[r²SCAN] TaPt₇ in P4/mmm: formation energy from the elements = -0.4 eV/atom